With r2SCAN, we obtain for substitutional aluminum on the vanadium site (Al$_\text{V}$) in trigonal divanadium nitride (V$_{2}$N) (P$\bar{3}$1m) (Δμ$_{i}$ ≤ 0 and vacancy E$_{f}$ ≥ 0 as the only bounds on the rich limits, no limits from other compounds) (remark: not checked against measurements) an E$_{sol}$(Al), V-rich, μ_Al = E$_{bulk}$(Al) of 1.27 eV and an E$_{sol}$(Al), N-rich, μ_Al = E$_{bulk}$(Al) of -0.38 eV.
With PBEsol on r²SCAN geometries, we obtain for substitutional cobalt on the aluminum site (CoAl) in cubic scandium trialuminide (Al$_{3}$Sc) (Pm$\bar{3}$m) (remark: not checked against measurements) a defect formation energy of dissolved Co, chemical potentials fixed by bulk Co and bulk Al of 0.11 eV.
With HSE06 on r²SCAN geometries, we obtain for an extra Pb atom in organosilicate glass (SiCOH) with two methyl groups to three Si (charge +2, Fermi level at mid-gap, mean over cells' lowest sites) (remark: not checked against measurements; the glass is a bond-switching model) a solution energy relative to a free Pb atom of 0.15 eV.
With PBEsol on r²SCAN geometries, we obtain for Ag on Ir's site in Ir (Fm-3m) (remark: not checked against measurements) a heat of solution of Ag from bulk silver of 1.48 eV.
With r2SCAN, we obtain for an extra Cu atom in amorphous HfAl2O5 (charge +1, Fermi level at mid-gap, mean over cells' lowest sites) (remark: not checked against measurements; a learned potential made the glass; the glass settled further in some cells) a formation energy with μ_Cu = E(bulk Cu) of 0.83 eV and a solution energy relative to a free Cu atom of -3.06 eV.
Calculations on a single interstitial Ru atom in a-SiBCN:H with 8% H (charge state -1, E$_{F}$ at midgap, averaged over the lowest-energy site of each cell) with PBEsol on r²SCAN geometries (remark: not checked against measurements; the glass is a bond-switching model; the guest binds to a flaw of the glass in some cells; the glass settled further in some cells; this method may prefer other sites) yield a formation energy with μ_Ru = E(bulk Ru) of 1.66 eV and a solution energy relative to a free Ru atom of -6.11 eV.
With RPBE on r²SCAN geometries, we obtain for an extra Ag atom in amorphous Ti42C17N41 (relaxed from the largest voids, mean over sites) (remark: not checked against measurements; a learned potential made the glass; the glass settled further at some sites) a formation energy with μ_Ag = E(bulk Ag) of 1.67 eV.
Calculations on one Ar atom in a-Si:H supercell of composition H$_{12}$Si$_{108}$ (hydrogen atomic fraction 10%) (energetically preferred site in one glass model, centered 2.57 Å from the nearest atom of the unperturbed network, closest approach Ar–H at 2.65 Å) with PBE0-D3(BJ) on r²SCAN+rVV10 geometries (remark: not checked against measurements; a learned potential made the glass) yield an incorporation energy relative to the isolated gas species (negative if bound) of -0.21 eV.